crystal  space group  system  method  remark  result
HfO₂(001) (monoclinic, hydroxylated, bridging OH at 7.6 nm⁻²)  -  Cl atom (in ClMoO2; bonded to Mo; accepting an H bond from O) of the adsorbed product of the step O-H* + MoO2Cl2 → O-MoO2Cl* + HCl, at a coverage of 0.95/nm²  HSE06 ΔSCF on r2SCAN+rVV10 geometries  not checked against measurements; the product may have lower forms  EB(Cl 2p3/2) − EB(Cl 2p3/2, Cl bonded to Mo in MoO₂Cl₂ gas) -2.86 eV
gas-phase reaction BH2(NEt2) → BH3 + EtN=CHMe  -  -  PBE0-D3(BJ)  -  imaginary frequency of the transition state (absolute value) 240 cm-1; TS C-H bond distance (cleaving bond) 2.033 Å; TS B-N bond distance (cleaving bond) 1.684 Å; RTS(B-H) for bond formation 1.241 Å
reaction Mo((CH3)3CN)2(N(CH3)2)2* → Mo((CH3)3CN)2(CH3NCH2)(N(CH3)2)* + H* on Si-terminated tetragonal MoSi2(112)  -  -  RPBE//rev-vdW-DF2  the surface itself rearranges; the barrier may be far too high, as the path may not begin at the reactant's lowest pose  activation barrier relative to the adsorbed reactant 2.11 eV; transition-state energy referenced to the vapor-phase reactant 2.05 eV
amorphous In-Ga-Zn oxide (In:Ga:Zn = 3:1:2)  -  O atom (bonded to 2 In, 1 Ga and 1 Zn; 2.79 Å from the defect) at interstitial H (charge -1; as a hydroxyl; nearest metals Zn at 2.3 Å, Ga at 2.4 Å, Zn at 2.7 Å, In at 2.8 Å and Ga at 2.8 Å)  DFT-r2SCAN  not checked against measurements; a learned potential made the glass; it may ionize in a larger cell; metals trap two of the electrons, and in HSE06 such forms are almost never as stable as charge +1; includes a lasting rearrangement of the glass; without the cell's charged background, about 0.2 eV higher per unit of positive charge; with the core hole its sign may differ  initial-state O 1s core-level binding energy shift relative to the O average in the defect-free film 0.65 eV; O 1s binding energy shift without final-state effects, relative to the same atom in the absence of the defect 0.09 eV
H/Si(111) at a coverage of one H on every top-layer Si atom  -  etch step (*Si)3SiBr + HBr(g) → (*Si)2SiBr2 + *SiH (HBr breaking the Si-Si back bond), 1.15 nm² surface cell  HSE06-D3(BJ)//r2SCAN+rVV10  not checked against measurements; other bonds change too  product energy minus the sum of the isolated reactant energies 0.36 eV
Al(CH₃CH(CH₂)CH₃)2F adsorbed on the Al/Co-terminated CoAl(110) surface  -  -  rev-vdW-DF2  some starts fell apart, so it may be short-lived  Al–F bond length in the adsorbate 1.88 Å
Re2Al  I4/mmm  antisite disorder, long-range order parameter 0.74, where 1 is ordered and 0 random  DFT-PBEsol  a cell changed shape, which a film might not allow  rms displacement u_rms of atoms from their lattice sites 0.08 Å; largest principal strain against the perfect crystal at equal volume (in any cell, uncertain by up to 2 points) 3.4 %
gas-phase reaction AlCl2(OMe) → AlCl2 + OMe  -  -  a collision-limit estimate on CCSD(T)//PBE0-D3(BJ)  not checked against measurements  maximum possible log10 k∞ at 200 °C, k∞ in s⁻¹ -34.2; maximum possible log10 k∞ at 300 °C, k∞ in s⁻¹ -25.0; maximum possible log10 k∞ at 400 °C, k∞ in s⁻¹ -18.6
rutile TiO₂ supercell (16 formula units) containing 1 interstitial Li plus 1 Al substituting for Ti  -  most stable of the configurations tested, unstressed, monoclinic Cm  r2SCAN+rVV10  not checked against measurements; the rutile cell can't hold a distortion that may lower it  relative contribution of O orbitals to the VB edge 0.98; Ti-projected weight of the conduction band edge 0.94; O-projected weight of the conduction band edge 0.06
gas-phase reaction Ni(CO)3(OH2) → Ni(CO)2(OH2) + CO  -  -  a collision-limit estimate on PBE0-D3(BJ)  not checked against measurements  maximum possible log10 k∞ at 200 °C, k∞ in s⁻¹ 5.2; maximum possible log10 k∞ at 300 °C, k∞ in s⁻¹ 7.4; maximum possible log10 k∞ at 400 °C, k∞ in s⁻¹ 8.9
low-density a-InGaZnO₄ (ρ = 4.75 g/cm³)  -  In atom (bonded to 3 O and 1 H; to 4 O without the defect; 1.87 Å from the defect) at an O vacancy holding one H (charge +1; as H on metal; the missing O was bonded to 2 In and 1 Ga; nearest metals Ga at 1.9 Å, In at 2.4 Å, In at 2.9 Å, Zn at 3.3 Å and Zn at 4.0 Å)  LAK on r2SCAN geometries  such values missed their lab check, which had only other elements; a learned potential made the glass  C_Q (e²qQ/h) of ¹¹⁵In 321 MHz
clean copper (111) surface  -  reaction Hf(NEtMe)4 → Hf(NEtMe)3* + NEtMe* (Hf(NEtMe)4 = tetrakis(ethylmethylamido)hafnium) at a full inhibitor layer of ethanol (bound by EtOH → C2H5O* + ½ H2; 4.7 per nm²), less one molecule per cell,, 1.48 nm² supercell, gas pressure 10 Pa  transition-state theory on r2SCAN+rVV10  not checked against measurements; from a constrained structure, not a true saddle; the inhibitors move aside, over an unknown barrier; with estimated vibrations  activation energy of the reaction from the adsorbed state, from the local Arrhenius slope at 250 °C 0.62 eV; log10 of the pre-exponential factor for the reaction from the adsorbed state in s⁻¹ at 250 °C 10.9; base-10 logarithm of the unimolecular rate constant from the adsorbed state in s⁻¹ at 250 °C 4.9; base-10 logarithm of the per-site forward rate in s⁻¹ at 250 °C, assuming no reverse reaction -3.3